Simulation summary

Calculations on a S–S defect pair (S(Si)–S(Si)) in silicon (charge +2, atom: Si with 1 S at 2.29 Å and 3 Si at 2.33 to 2.37 Å, 2.3 Å from the defect) with HSE06 ΔSCF on r²SCAN geometries (remark: such values missed their lab check; one k-point can split like atoms by about 0.3 eV; the frozen core may make Si's shifts 10 to 20% too large) yield a core-level Si 2p binding-energy shift (relative to the perfect crystal) of 1.46 eV.

Calculations on a Si atom (bonded to 1 H at 1.49 Å, 1 O at 1.63 Å and 2 Si at 2.29 to 2.31 Å; bonded to the added H; 2.3 Å into the Si from the interface) at an O vacancy with added H (charge -1; 1.1 Å into the Si from the interface) in a stack of Si(001) with an overlayer of SiO2 (model 2) with PBEsol ΔSCF on HSE06 geometries (remark: atoms' shifts narrowly missed their lab check; one small model of the interface; the passivant doesn't stay bonded at the defect; the frozen core made Si's shifts 12% too large in test molecules) yield a core-level Si 2p binding-energy shift (relative to the mean line inside the Si without the defect) of 0.19 eV, an initial-state part of the Si 2p shift (relative to the mean line inside the Si without the defect) of -0.35 eV and a final-state (screening) part of the Si 2p shift (relative to the mean line inside the Si without the defect) of 0.54 eV.

With HSE06 ΔSCF, we obtain for a Si atom (bonded to 4 C at 1.78 to 1.89 Å; 2.6 Å from the defect's centre; 3.6 Å into the 4H-SiC from the interface at the C face (000-1) of 4H-SiC) at interstitial C (charge 0; spin moment 2 μB; 6.1 Å into the 4H-SiC from the interface at the C face (000-1) of 4H-SiC) in a stack of 4H-SiC with SiO2 films on its polar faces (remark: atoms' shifts narrowly missed their lab check; one small model of the interface; the mean of any spin-split line; the frozen core made Si's shifts 12% too large in test molecules) a core-level Si 2p binding-energy shift (relative to the same atom without the defect) of -0.45 eV.